Calculated properties

Q: What does LDA against the same mixture relaxed again give for TaBe₂C₂ (space group #164) (compare: mixture)?
A: The E(compound) − E(competing-phase mixture) in DFT-LDA is 55 meV/atom.

Q: What does LDA against the same mixture relaxed again give for Hf₃Hg₂N₂ (space group #166) (compare: mixture)?
A: The E(compound) − E(competing-phase mixture) in DFT-LDA is 27 meV/atom.

Q: What does LDA against the same mixture give for lithium metagermanate (Li₂GeO₃) (space group #15) (compare: mixture)?
A: The E(compound) − E(competing-phase mixture) in DFT-LDA is -69 meV/atom.

Task: estimate the LDA against the same mixture relaxed again result for SrY2Zr6N9 (space group C2/m) (compare: mixture).
Answer: E(compound) − E(competing-phase mixture) in DFT-LDA 19 meV/atom

Task: estimate the LDA against the same mixture relaxed again result for Zr₅N₆ (space group #164) (compare: mixture).
Answer: E(compound) − E(competing-phase mixture) in DFT-LDA 63 meV/atom

Q: What does LDA against the same mixture give for Na₂Si(PO₄)₂ (space group #147) (compare: mixture)?
A: The E(compound) − E(competing-phase mixture) in DFT-LDA is -5 meV/atom.

Q: What does LDA against the same mixture give for Cu3Au-type MgPt₃ (compare: mixture)?
A: The E(compound) − E(competing-phase mixture) in DFT-LDA is -46 meV/atom.

Q: What does LDA against the same mixture relaxed again give for TaMo₇Ge₄Si₁₂ (space group #123) (compare: mixture)?
A: The E(compound) − E(competing-phase mixture) in DFT-LDA is 8 meV/atom.